With MACE-MPA-0 (machine-learned potential), we obtain for RuCoPtSi6 [Cmmm] an average volume per atom of 15 A^3/atom. With r2SCAN, we obtain for yttrium tantalate [P21, No. 4] ((010) in-plane biaxial strain of -0.5%) a computed band gap of 3.5 eV. As measured, unstrained YTaO4 (phase not stated) has an optical gap of 5.1 eV (absorbance spectrum). With MACE-MPA-0 (machine-learned potential), we obtain for FeCo2B [Pnma, No. 62] an average volume per atom of 10 A^3/atom. With SevenNet-l3i5 (machine-learned potential), we obtain for InGaPAs [R3m, No. 160] (remark: without LO-TO splitting) a top zone-centre optical mode of 324 cm^-1.